Calculated properties

SnO2 (space group Fdd2), (120) surface
functional: DFT-r2SCAN
surface energy: 0.68 J/m²

Pt$_7$Cu$_5$(102) surface (space group Pmm2, No. 25)
functional: r2SCAN+rVV10
surface energy: 2.08 J/m²

ZrSnS3 (space group Pnma), (103) surface
functional: r2SCAN+rVV10
surface energy: 0.29 J/m²

Pd7Ag (space group Fm-3m), (331) surface
functional: DFT-r2SCAN
surface energy: 1.66 J/m²